## tantalum niobium nitride (TaNbN2) (#150)
DFT-PBEsol results
crystallographic density Dx: 11.18 g cm⁻³
mean nearest-neighbour distance: 2.073 Å
unit-cell parameter a: 5.182 Å
c lattice constant: 5.783 Å
average distance from Ta to its 3 nearest neighbors: 2.110 Å
average distance from Nb to its 3 nearest neighbors: 2.112 Å

## H6 In1 O6 Y1 (#174)
DFT-PBEsol results
crystallographic density Dx: 4.331 g cm⁻³
mean nearest-neighbour distance: 1.171 Å
unit-cell parameter a: 6.412 Å
c lattice constant: 3.293 Å
average distance from Y to its 15 nearest neighbors: 2.527 Å
average distance from In to its 15 nearest neighbors: 2.471 Å

## Ag1 Co4 Cu1 Na2 O8 (#2)
DFT-r2SCAN results
crystallographic density Dx: 6.332 g cm⁻³
mean nearest-neighbour distance: 2.008 Å
unit-cell parameter a: 5.616 Å
b: 5.737 Å
c lattice constant: 5.753 Å
average distance from Ag to its 6 nearest neighbors: 2.380 Å

## Ge1 N8 Si3 Sn1 Zr1 (#6)
DFT-PBE results
crystallographic density Dx: 4.448 g cm⁻³
mean nearest-neighbour distance: 1.823 Å
unit-cell parameter a: 7.971 Å
b: 3.116 Å
c lattice constant: 8.000 Å
lattice angle β of the conventional cell: 115.9 deg

## Hf4Zr3Al intermetallic (#187)
DFT-PBEsol results
crystallographic density Dx: 9.984 g cm⁻³
mean nearest-neighbour distance: 3.056 Å
unit-cell parameter a: 6.244 Å
c lattice constant: 4.998 Å
average distance from Zr to its 12 nearest neighbors: 3.106 Å
average distance from Al to its 12 nearest neighbors: 3.087 Å

## Cs1 Rb1 Se4 Te1 (#8)
DFT-PBEsol results
crystallographic density Dx: 4.766 g cm⁻³
mean nearest-neighbour distance: 2.782 Å
unit-cell parameter a: 11.17 Å
b: 8.752 Å
c lattice constant: 5.306 Å
lattice angle β of the conventional cell: 117.2 deg

## Mg2Cd4Te5S (Cm)
DFT-r2SCAN results
crystallographic density Dx: 4.946 g cm⁻³
mean nearest-neighbour distance: 2.689 Å
unit-cell parameter a: 7.816 Å
b: 13.59 Å
c lattice constant: 7.815 Å
lattice angle β of the conventional cell: 109.1 deg

## aluminum gallium nitride (AlGaN2) (#166)
DFT-PBE results
crystallographic density Dx: 5.704 g cm⁻³
mean nearest-neighbour distance: 2.071 Å
average distance from Al to its 6 nearest neighbors: 2.055 Å

## ZrSnO4 (I41/a)
DFT-r2SCAN results
crystallographic density Dx: 6.616 g cm⁻³
mean nearest-neighbour distance: 2.006 Å
unit-cell parameter a: 5.088 Å
c lattice constant: 10.63 Å
average distance from Zr to its 4 nearest neighbors: 2.134 Å
average distance from Sn to its 4 nearest neighbors: 1.981 Å

## sodium lithium hafnium oxide (NaLi7HfO6) (#1)
DFT-PBEsol results
crystallographic density Dx: 4.056 g cm⁻³
mean nearest-neighbour distance: 1.934 Å
unit-cell parameter a: 5.454 Å
b: 5.651 Å
c lattice constant: 5.996 Å
average distance from Li to its 4 nearest neighbors: 2.026 Å

## As1 Sb2 Sn3 (#71)
DFT-PBE results
crystallographic density Dx: 6.684 g cm⁻³
mean nearest-neighbour distance: 2.976 Å
unit-cell parameter a: 4.277 Å
b: 6.078 Å
c lattice constant: 12.89 Å
average distance from As to its 6 nearest neighbors: 2.951 Å

## Al5 As6 Ga3 Sb2 (#8)
DFT-r2SCAN results
crystallographic density Dx: 4.424 g cm⁻³
mean nearest-neighbour distance: 2.482 Å
unit-cell parameter a: 14.20 Å
b: 8.199 Å
c lattice constant: 7.094 Å
lattice angle β of the conventional cell: 109.5 deg